crystal & case & theory & remark & site-projected s spin magnetisation (PAW sphere) [electrons] & p contribution to the atom's net spin in its projector augmented-wave (PAW) sphere [electrons] & d component of the site-projected spin magnetisation (PAW sphere) [electrons] \\
\hline
InGaZnO$_{4}$ (amorphous, low density, 5.24 g/cm³) & In atom (neighbours O at 2.09, 2.11, 2.16 and 2.34 Å; nearest metal Ga at 3.05 Å; 3.05 Å from the defect) with the most spin in its sphere at an O vacancy holding one H (charge 0; as H on metal; the missing O was bonded to 1 In, 1 Ga and 1 Zn; nearest metals Ga at 1.7 Å, Zn at 1.9 Å, Zn at 2.9 Å, In at 3.1 Å and In at 3.6 Å) & HSE06 on r2SCAN geometries & a learned potential made the glass; it may ionize in a larger cell & 0.176 & 0.063 & 0.003 \\